Calculated properties

Within DFT (PBEsol), orthorhombic GaBO2S (space group Ima2, #46) is found to have a maximum first-shell B–neighbour separation r_max of 1.410 Å.
Within DFT (PBE), CoB (space group Cmcm) (+1.2% uniaxial strain along [100]) is found to have a maximum first-shell B–neighbour separation r_max of 2.146 Å and a mean transverse strain ε_trans of -0.371 %.
Within DFT (PBEsol), orthorhombic MgAl3B8 (space group Pmmm, #47) (+2.4% biaxial strain in the (001) plane) is found to have a maximum first-shell B–neighbour separation r_max of 1.802 Å and a lattice strain Δd/d0 of the (001) planes of -0.293 %.
AlB5N6 (space group Amm2) (at 1 GPa) was studied in rev-vdW-DF2, where its maximum first-shell B–neighbour separation r_max equals 1.541 Å and its relative volume variation equals -2.635 %.
orthorhombic Pd2NiB3 (space group Cmcm, #63) (+1% uniaxial strain along [010]) was studied in DFT (PBEsol), where its maximum first-shell B–neighbour separation r_max equals 1.819 Å and its mean transverse strain ε_trans equals -0.393 %.
B27-TiB (+0.5% biaxial strain in the (001) plane) was studied in DFT-LDA, where its maximum first-shell B–neighbour separation r_max equals 1.793 Å and its lattice strain Δd/d0 of the (001) planes equals -0.208 %.
Within rev-vdW-DF2, Al3B5N8 (space group C2) (-1.5% biaxial strain in the (100) plane) is found to have a maximum first-shell B–neighbour separation r_max of 1.544 Å and a lattice strain Δd/d0 of the (100) planes of 1.755 %.
orthorhombic AlB3N4 (space group Pmm2, #25) (at 2 GPa) was studied in PBE+D3(BJ), where its maximum first-shell B–neighbour separation r_max equals 1.576 Å and its relative volume variation equals -5.452 %.
monoclinic AlBN2 (space group Pm, #6) (-1.2% biaxial strain in the (001) plane) was studied in rev-vdW-DF2, where its maximum first-shell B–neighbour separation r_max equals 1.375 Å and its lattice strain Δd/d0 of the (001) planes equals 0.556 %.
orthorhombic W2CoB2 (space group Immm, #71) (-1% uniaxial strain along [100]) was studied in DFT (PBEsol), where its maximum first-shell B–neighbour separation r_max equals 2.056 Å and its mean transverse strain ε_trans equals 0.313 %.
LaThW2B8 (space group Amm2) (+0.75% biaxial strain in the (001) plane) was studied in DFT (r2SCAN), where its maximum first-shell B–neighbour separation r_max equals 2.043 Å and its lattice strain Δd/d0 of the (001) planes equals -0.375 %.
Within DFT (PBE), orthorhombic B5N2As3 (space group Imm2, #44) (at 8 GPa) is found to have a maximum first-shell B–neighbour separation r_max of 1.743 Å and a relative volume variation of -4.050 %.